Simulation summary

crystal & space group & theory & adsorption energy of whole CH4 in r2SCAN [eV] \\
\hline
Y5Ir3 (2 1 1) & P4/ncc & r2SCAN & -0.25 \\